| Compound | Space group | Case | Functional | Remark | Result |
|---|---|---|---|---|---|
| Rb2MnSe2 | Ibam | on the lattice of Rb2MnS2 | GGA-PBE | - | mean NN distance 2.846 Å; mean distance between the selenium site and the 2 closest atoms 2.529 Å |
| InGa4P5 | Imm2 | +4.5% uniaxial strain along [100], other dimensions held | GGA-PBE | - | mean NN distance 2.417 Å; minimum first-shell coordination distance d_min of P 2.397 Å; longest P bond length in the first coordination shell 2.578 Å |
| K2NiF4-type distrontium stannate | I4/mmm | under biaxial strain of +2.4% in the (100) plane, other dimensions fixed | GGA-PBEsol | - | mean NN distance 2.178 Å; minimum first-shell coordination distance d_min of Sr 2.459 Å; longest Sr bond length in the first coordination shell 2.459 Å |
| CsAsF6 | R-3 | on the lattice of RbAsF6 | r²SCAN | - | mean NN distance 1.897 Å; mean distance between the cesium site and the 12 closest atoms 3.047 Å |
| GeSc₂SeTe₃ | - | 2D sheet | rVV10 | - | mean NN distance 2.828 Å; height difference Δz between the highest and lowest atoms 11.05 Å; length of lattice vector a 4.074 Å; mean distance between the scandium site and the 6 closest atoms 2.948 Å |
| InAlP₂ | P4̄m2 | under biaxial strain of +1.6% in the (001) plane, other dimensions fixed | GGA-PBE | - | mean NN distance 2.469 Å; minimum first-shell coordination distance d_min of P 2.432 Å; longest P bond length in the first coordination shell 2.579 Å |
| SnO₂ (tin(IV) oxide) | P4₂/nmc | - | GGA-PBEsol | doubtful | mean NN distance 2.037 Å; mean distance between the tin site and the 4 closest atoms 2.037 Å |
| CuInSn | P3m1 | on the lattice of AgInSn | GGA-PBE | - | mean NN distance 2.835 Å; mean distance between the copper site and the 12 closest atoms 3.113 Å |
| BaCaZr₂O₆ | Fm3̄m | - | GGA-PBE | - | mean NN distance 2.267 Å; length of lattice vector a 8.374 Å; mean distance between the zirconium site and the 6 closest atoms 2.094 Å |
| MoGa₂B₂ | Imm2 | using the MoAl₂B₂ cell parameters | GGA-PBEsol | - | mean NN distance 2.035 Å; mean distance between the gallium site and the 7 closest atoms 2.438 Å |
| Fe₃TlSe₃ | P6₃/m | using the Fe₃TlTe₃ cell parameters | GGA-PBE | - | mean NN distance 2.608 Å; mean distance between the selenium site and the 4 closest atoms 2.475 Å |
| SnSi₇ | Pmm2 | using the GeSi₇ cell parameters | GGA-PBEsol | - | mean NN distance 2.333 Å; mean distance between the tin site and the 4 closest atoms 2.506 Å |
| Pb₂WTeO₈ | I4̄ | using the Ba₂WTeO₈ cell parameters | r²SCAN | - | mean NN distance 1.976 Å; mean distance between the lead site and the 8 closest atoms 2.750 Å |
| Sc₅InN₆ | C2/m | under biaxial strain of +1% in the (100) plane, other dimensions fixed | GGA-PBEsol | - | mean NN distance 2.228 Å; minimum first-shell coordination distance d_min of Sc 2.203 Å; longest Sc bond length in the first coordination shell 2.297 Å |
| ScMn₂Sb₂ | P3̄m1 | under biaxial strain of +2.4% in the (0001) plane, other dimensions fixed | GGA-PBEsol | - | mean NN distance 2.689 Å; minimum first-shell coordination distance d_min of Sc 2.990 Å; longest Sc bond length in the first coordination shell 2.990 Å |
| InSe | Pnnm | on the lattice of InS | GGA-PBEsol | - | mean NN distance 2.592 Å; mean distance between the selenium site and the 3 closest atoms 2.655 Å |
| Nd2Li3Ag | R-3m | +3% uniaxial strain along [0001], other dimensions held | GGA-PBEsol | - | mean NN distance 2.975 Å; minimum first-shell coordination distance d_min of Ag 3.016 Å; longest Ag bond length in the first coordination shell 3.250 Å |
| InGa | Aem2 | uniaxial [001] strain of +2.4%, laterally clamped | r²SCAN | - | mean NN distance 2.714 Å; minimum first-shell coordination distance d_min of In 2.836 Å; longest In bond length in the first coordination shell 3.182 Å |
| RbLaHfZrO₆ | Cm | under +1.5% shear between [010] and [001] | GGA-PBE | - | mean NN distance 2.199 Å; minimum first-shell coordination distance d_min of Hf 2.061 Å; longest Hf bond length in the first coordination shell 2.135 Å |
| SnTiNb2S8 | P3m1 | on the lattice of SnZrNb2S8 | PBE+D3(BJ) | - | mean NN distance 2.496 Å; mean distance between the titanium site and the 6 closest atoms 2.443 Å |
| Rb2Te | Fm-3m | on the lattice of K2Te | DFT-LDA | - | mean NN distance 3.438 Å; mean distance between the rubidium site and the 4 closest atoms 3.438 Å |
| BaGa₂As₂ | P2₁/c | under biaxial strain of +2.4% in the (001) plane, other dimensions fixed | GGA-PBE | - | mean NN distance 2.727 Å; minimum first-shell coordination distance d_min of As 2.567 Å; longest As bond length in the first coordination shell 2.638 Å |
| TiTaC₂ | R3̄m | using the HfTaC₂ cell parameters | GGA-PBEsol | - | mean NN distance 2.257 Å; mean distance between the titanium site and the 6 closest atoms 2.257 Å |
| TaSn₂Se₆ | P3̄m1 | using the VSn₂Se₆ cell parameters | PBE+D3(BJ) | - | mean NN distance 2.676 Å; mean distance between the tantalum site and the 6 closest atoms 2.643 Å |